Simulation summary

- SiO2 (amorphous, surface OH: 4.1 nm⁻²), band of the O-H stretch of OH bonded to Hf (the lower in wavenumber of 2 such; one mode per cell) at the reacting site after the step O-H* + O-Hf(OH)3* → (O)2Hf(OH)2* + H2O (earlier: HfCl4 binds at O-H and loses Cl as HCl, then H2O replaces the grafted group's Cl with OH, releasing HCl (three times)), A_cell = 1.5 nm²: rev-vdW-DF2 (remark: one small patch, and a learned potential made the glass; the product may have lower forms) mean bond distance of the stretching bonds 0.971 Å